Calculations on Pt₅Si₂ (I4/mcm, No. 140) with r2SCAN yield a total magnetic moment per atom of 0.00 μB per atom.

Calculations on the diamond NV⁻ colour centre with strain components of (−1.5, +1.5, 0)% at a ¹³C concentration of 3.55% with PBE (216 sites) and PyCCE yield an isotropic ¹³C HFCC at C1 of 126 MHz, an expected number of nuclear memories per defect of 1.26, a T2* of 0.433 µs and a spin-echo coherence time of 0.283 ms.

Calculations on the (001) surface of Ta7Mo2Pb (P4/nmm) with r²SCAN+rVV10 yield a surface formation energy of 0.29 J/m².

Calculations on Rb₂LiLuCl₆ (I4/m, No. 87) with HSE06 yield a calculated Eg of 6.81 eV.